First-principles data

The etch step (*O)3SiF + HCl(g) → (*O)2SiClF + *OH (HCl breaking the Si-O back bond) on a-SiO2 (4.1 F/nm²) (Si site with initial bond lengths Si-F 1.56 Å and Si-O 1.61, 1.62, 1.64 Å, breaking the 1.64 Å bond, 1.45 nm² cell) was studied in transition-state theory on HSE06-D3(BJ)//r2SCAN+rVV10 with a ωB97M-V cluster correction (remark: r2SCAN+rVV10 missed its lab check on barriers; one patch of a glass that a learned potential made; one site of one small amorphous model; the surface is metastable, as it has a lower form), where its log10 reaction rate (s⁻¹ per free site, from gas, 1 Torr, 25 °C) equals -20.5, its log10 reaction rate (s⁻¹ per free site, from gas, 1 Torr, 250 °C) equals -10.7, its log10 reaction rate (s⁻¹ per free site, from gas, 1 Torr, 600 °C) equals -5.4, its log10 of the elementary-step rate constant in s⁻¹ from the adsorbed state at T = 25 °C equals -16.1, its log10 of the elementary-step rate constant in s⁻¹ from the adsorbed state at T = 250 °C equals -4.5 and its log10 of the elementary-step rate constant in s⁻¹ from the adsorbed state at T = 600 °C equals 1.6.
The etch step SF4(g) → F (on 1 Si) + SF3 (on 1 Si) (SF4 breaking its S-F bond) on Si(111)-(2×2) in the adatom/rest-atom reconstruction, adsorbate-free (cell area 1.54 nm²) was studied in transition-state theory on RPBE//r2SCAN+rVV10 (remark: not checked against measurements), where its log10 of the rate per empty site in s⁻¹ for gas-phase reactant at 1 Torr crossing the barrier at 25 °C equals -3.2, its log10 of the rate per empty site in s⁻¹ for gas-phase reactant at 1 Torr crossing the barrier at 250 °C equals -1.5 and its log10 of the rate per empty site in s⁻¹ for gas-phase reactant at 1 Torr crossing the barrier at 600 °C equals -0.3.
Within transition-state theory on r2SCAN+rVV10, the etch step Br2(g) → Br (on a further H) + Br (on the site's own Ge and its neighbour Ge), with the surface's Ge-Ge (the named bond) and Ge-H parted, which frees HBr (the first reaction of Br2 near the Ge-Ge dimer bond of (*Ge)2(*GeH)GeBr) on H/Ge(100)-(2×1) with H-Ge-Ge-H dimers (in-plane cell area of 1.28 nm²) (remark: this method missed its lab check on barriers; another bond may react more easily) is found to have a log10 reaction rate (s⁻¹ per free site, from gas, 1 Torr, 25 °C) of 2.8, a log10 reaction rate (s⁻¹ per free site, from gas, 1 Torr, 250 °C) of 2.6, a log10 reaction rate (s⁻¹ per free site, from gas, 1 Torr, 600 °C) of 2.6, a log10 of the elementary-step rate constant in s⁻¹ from the adsorbed state at T = 25 °C of 6.6, a log10 of the elementary-step rate constant in s⁻¹ from the adsorbed state at T = 250 °C of 9.1 and a log10 of the elementary-step rate constant in s⁻¹ from the adsorbed state at T = 600 °C of 10.4.